{"compound": "orthorhombic TaW₃CN₃", "space_group": "Pmm2", "system": "on the lattice of VW3CN3", "method": "r2SCAN meta-GGA", "resistivity at 300 K [μΩ cm]": 21.4}
{"compound": "MgZnHfO4", "space_group": "Cm", "method": "SevenNet-l3i5+D3(BJ) (machine-learned potential)", "formation energy [eV/atom]": -2.68}
{"compound": "tetragonal Ni₂AuGa", "space_group": "P4/mmm", "system": "-1.2% biaxial strain in the (001) plane", "method": "HSE06 hybrid DFT", "calculated band gap [eV]": 0.00}
{"compound": "hexagonal SrLi₂Al₃", "space_group": "P6/mmm", "method": "r2SCAN meta-GGA", "volume [Å³/atom]": 20.5}